compound  symmetry  system  theory  remark  result
Ag1 Al3 Ni2  #156  cobalt-for-nickel substitution (6-fold site), 1/8 substitution  optB88-vdW  -  density of electronic states g(E) within roughly 0.4 eV on either side of the Fermi level 0.528 states/eV per atom
Co2 Hf1 Si2  #139  gallium-for-cobalt substitution, 1/10 substitution  r2SCAN  -  substitutional energy 1.87 eV
Pt1 S2  #61  two-dimensional crystal, layer count 3  r2SCAN+rVV10  -  electron affinity 3.95 eV
Ca2Au3Zn4Sn  C222  Ni substituting for Au (8-fold site), 1 in 9  PBEsol  -  substitutional energy 0.55 eV
Ir1 Sn4  -  slab cut parallel to the (100) plane, approx. thickness 13 Å, Pb instead of the outermost Sn  HSE06  -  theoretical E_gap 0.00 eV
In2TeSe  R-3m  (11-20) surface, 4.2 Å film  WC  -  vacuum work function 4.85 eV
Cr2 Mn1 O8  #147  two-dimensional crystal, 1-layer slab  rVV10  -  effective mass of electrons 1.60 mₑ
Au1 Mn1 Zn2  #119  (100) slab, film thickness 6.0 Å  vdW-DF2  doubtful  spin polarization near EF -27.71 %
SiTe  P-3m1  -  r2SCAN  doubtful: it includes the strain energy of another functional's geometry  ΔEf 0.07 eV/atom
Ba1 Nb2 O8 Sr2  #160  -  PBEsol  -  effective mass of electrons 0.43 mₑ
ordered BiSeI0.25Cl0.75  #6  -  MACE-MPA-0 (machine-learned potential)  -  highest Γ-point phonon frequency of the simulation cell 199.7 cm-1
Bi2 La1 Pd1  #129  (100) slab, film thickness 9.3 Å  HSE06  -  density of electronic states g(E) within roughly 0.2 eV on either side of the Fermi level 0.477 states/eV per atom
ordered Ba0.5Sr1.5Zn  #99  zirconium-for-strontium substitution (13-fold site), 1/12 substitution  HSE06  -  density of electronic states g(E) within roughly 0.4 eV on either side of the Fermi level 0.714 states/eV per atom
Ga2 In1 P1 Sb2  #8  -  PBEsol  -  frequency of the lowest Γ-point optical mode (negative values denote imaginary frequencies) 41.97 cm-1
Au1 Ca2 Pd1  -  slab cut parallel to the (010) plane, ~9 Å thick, indexed on the ordered crystal's axes, outermost Au replaced by Cu  HSE06  doubtful  density of electronic states g(E) within roughly 0.2 eV on either side of the Fermi level 0.375 states/eV per atom
double perovskite Ca2CoTeO6  -  -  SevenNet-0 (machine-learned potential)  -  frequency of the lowest Γ-point optical mode (negative values denote imaginary frequencies) 89.91 cm-1